First-principles data

We ran LAK on r²SCAN geometries on a Ga atom (bonded to 4 O; 3.98 Å from the defect) at interstitial H (charge +1; as a hydroxyl; nearest metals Ga at 2.5 Å, Ga at 2.5 Å, Zn at 2.6 Å, In at 2.9 Å and In at 3.2 Å) in low-density non-crystalline InGaZnO₄ (mass density 4.75 g/cm³) (remark: such values missed their lab check; a learned potential made the glass; the structure isn't a minimum in HSE06) and found that its ⁷¹Ga quadrupole coupling constant (C_Q) is 7.8 MHz.